Calculated properties

With r2SCAN+rVV10, we obtain for orthorhombic HfTiC<sub>2</sub> (100) (Pmmn, orthorhombic) (9.5 Å thick film) an average DOS within approximately ±0.2 eV of the Fermi level of 0.302 states/eV per atom.
Calculations on orthorhombic IrAlO<sub>4</sub> (100) (Cmmm, orthorhombic) (9.3 Å thick film) with r2SCAN-L yield an electron work function of 7.00 eV.
With WC, we obtain for tetragonal Sc<sub>2</sub>AsSb (P4/mmm, tetragonal) an average DOS within approximately ±0.2 eV of the Fermi level of 0.144 states/eV per atom.
With PET-OMat-S (machine-learned potential), we obtain for tetragonal BaZnGe<sub>3</sub> (I4mm, tetragonal) (remark: without LO-TO splitting) a highest Γ-point phonon frequency of 177 cm-1.